Calculated properties

At the r2SCAN meta-GGA level, Sn on Si's site next to a vacancy of O in α-quartz SiO2 (P3221) (charge 0, atom: O with 1 Si at 1.60 Å and 1 Sn at 1.97 Å, 2.0 Å from the defect) shows a ground-state partial charge on oxygen from Bader analysis of -1.45 e and an O Bader charge variation ΔQ with respect to the perfect lattice of 0.17 e. According to r2SCAN on r2SCAN+rVV10 geometries, an O atom (bonded to Mo, and to Zn of the surface) of intact adsorbed MoO2Cl2 on amorphous InGaZnO4 with 6.9 OH per nm² (coverage 0.86 per nm²) (remark: one small patch, and a learned potential made the glass; the surface is metastable, as it has a lower form; partly dissociated, with a bond stretched by over 18%; at best metastable, as a reacted form is lower; a bond of the surface opens) has a Bader effective charge of oxygen in the ground state of -0.88 e, a Bader charge on O in the core-hole state, including the charge of the hole of -0.59 e and a change in adsorbate Bader electron population from the ground state to the core-hole state (overestimates electron transfer) of 0.35.